First-principles data

Within vdW-DF2, PdRu6Sn4 [P3m1] (at 3 GPa) is found to have a magnetic moment of 0.22 μB per atom.
tetragonal SrCaRu2O6 [P4/mmm] was studied in WC, where its magnetic moment equals 0.35 μB per atom.
Within DFT (r2SCAN), tetragonal Zr4Co3NiSi4 [I-42m] (+1.5% biaxial strain in (001), no Poisson relaxation) is found to have a magnetic moment of 0.25 μB per atom.
Within DFT (r2SCAN), SrCo2O3 [Cmmm] (+3.38% shear strain between [001] and [010]) (remark: doubtful) is found to have a magnetic moment of 0.45 μB per atom.
Within DFT (PBEsol), Mn3PtNi4 [I4/mmm] is found to have a magnetic moment of 0.73 μB per atom.
rhombohedral NiGeO3 [R32] (R32 chemical order, 88% hetero-pairs) was studied in Hartree-Fock (remark: not the ground state), where its magnetic moment equals 0.40 μB per atom.
Within DFT (PBEsol), Ba2PtCoSb2 [P-6m2] is found to have a magnetic moment of 0.26 μB per atom.
Within DFT (PBEsol), orthorhombic MnFe3 [Pmma] (uniaxial [100] strain of +1.5%) is found to have a magnetic moment of 1.78 μB per atom.